Simulation summary

| Crystal | Space group | Method | Volume [Å³/atom] |
|---|---|---|---|
| rhombohedral Hf₆Li₂NaB₁₄ | R-3m, rhombohedral | r²SCAN | 11 |
| trigonal Y₂CF₂ | P-3m1, trigonal | r²SCAN | 15 |